Q: What does RPBE//rev-vdW-DF2 give for atomic Ta adsorbed on N-terminated ε-TaN(10-11) (remark: the same calculation in rev-vdW-DF2 missed its lab check)?
A: The formation energy against Ta(s) is 1.72 eV.

Q: What does rev-vdW-DF2 give for atomic Si adsorbed on Ru(0001) (remark: this method missed its lab check)?
A: The formation energy relative to SiH4(g) and H2(g) is -1.25 eV.

Task: estimate the RPBE//rev-vdW-DF2 result for SiOC(CH3)(CHC(CH3)(O)) adsorbed on Si-terminated NiSi2(111) (remark: the same calculation in rev-vdW-DF2 missed its lab check).
Answer: formation energy referenced to gas-phase CH4, H2O, SiH4 and H2 5.99 eV

Task: estimate the r2SCAN+rVV10//rev-vdW-DF2 result for Mo(110) with adsorbed cyclo-C(CH2CH3)CH2CH2CHCH (remark: the same calculation in rev-vdW-DF2 missed its lab check).
Answer: formation energy relative to CH4(g) and H2(g) 4.91 eV

Q: What does r²SCAN give for an O vacancy near the interface of amorphous HfO2 on amorphous InGa3Zn2O8 (2.5 Å into the amorphous InGa3Zn2O8 from interface 1, at a site bonded to 2 Ga + 1 In, Fermi level at the VBM of amorphous InGa3Zn2O8, against O2 molecules) (remark: one site in one model; includes a wider rearrangement of the stack; a lower structure may be missing; not checked against measurements)?
A: The formation energy (q = +2) is -0.38 eV.

Q: What does rev-vdW-DF2 give for SiClOCH3 adsorbate on TaSi2(10-12), Si-terminated (remark: this method missed its lab check)?
A: The formation energy relative to CH4(g), H2O(g), SiH4(g), HCl(g) and H2(g) is -1.32 eV.

Q: What does RPBE//rev-vdW-DF2 give for SiN adsorbate on CoSi2(111), Si-terminated (remark: the same calculation in rev-vdW-DF2 missed its lab check)?
A: The formation energy taking NH3(g), SiH4(g) and H2(g) as reference states is 0.74 eV.

Q: What does r2SCAN+rVV10//rev-vdW-DF2 give for atomic C adsorbed on Rh(111) precovered with 9.9 CO per nm² (1.01 nm² cell) (remark: the same calculation in rev-vdW-DF2 missed its lab check on clean surfaces; the slab's lower magnetic state isn't used)?
A: The formation energy relative to CH4(g) and H2(g) is 2.14 eV and the ΔE_ads relative to the clean surface (positive = weaker adsorption) is 0.74 eV.

Task: estimate the HSE06 (relaxed in HSE06) result for molecular O2 at an interstitial site in a-InGaZnO4 generated with a cooling rate of 270 K/ps (relative to O2 gas with E_F at the conduction band minimum, for a void-adjacent site whose q = 0 configuration is triplet O2 with neither O metal-bound) (remark: a learned potential made the glass; not checked against measurements, and a related check on crystals missed; without dispersion; one site in one model).
Answer: defect formation energy, q = 0 0.90 eV, defect formation energy, q = -1 -0.11 eV and defect formation energy, q = -2 -0.44 eV

Task: estimate the HSE result for O-site vacancy in amorphous quaternary In–Ga–Zn–O, In:Ga:Zn = 1:3:2 (mean over 5 sites with 1 In + 1 Ga + 1 Zn around the O site, Fermi level at the conduction band minimum, against ½O2) (remark: a learned potential made the glass; not checked against measurements).
Answer: defect formation energy, q = +2 4.11 eV

Q: What does HISS give for amorphous In-Ga-O (In:Ga = 1:5) containing one interstitial N2 molecule (averaged over sites bordering voids, Fermi level at the bottom of the conduction band, N2 gas as reference) (remark: a learned potential made the glass; not checked against measurements; without dispersion)?
A: The defect formation energy, q = 0 is 1.24 eV.

Q: What does HSE give for an O vacancy near the interface of orthorhombic Hf0.5Zr0.5O2(100) on amorphous SiO2 (0.7 Å into the amorphous SiO2 from interface 2, at a site bonded to 1 Hf + 1 Si, Fermi level at the VBM of orthorhombic Hf0.5Zr0.5O2, against O2 molecules) (remark: one site in one model; includes a wider rearrangement of the stack; not checked against measurements)?
A: The formation energy (q = 0) is 4.26 eV.